Calculated properties

homogeneous gas reaction Pt(CH₃)₂(CO)₂ + OH → Pt(CH₂)(CH₃)(CO)₂ + H₂O (abstraction route)
functional: ωB97M-V//ωB97X-D3(BJ)
κ_Eck at 100 °C for the highest-lying TS: 1
κ_Eck at 200 °C for the highest-lying TS: 1
κ_Eck at 300 °C for the highest-lying TS: 1
κ_Eck at 400 °C for the highest-lying TS: 1

hafnia (HfO₂) [Pca2₁, #29], polar orthorhombic structure, axes b < c < a, in tension along [100], other stresses relaxed
functional: RPBE
Cauchy stress at 1% tensile strain: 2.08 GPa
Cauchy stress at 1.38% tensile strain: 2.65 GPa
Cauchy stress at 1.75% tensile strain: 3.00 GPa
Cauchy stress at 2.1% tensile strain: 3.07 GPa